r2SCAN+D3(BJ) gives S substituting for P (site 2 of 5) in In5AlP5Sb (P3m1) (1 in 15) (remark: doubtful) a substitution energy of 0.21 eV.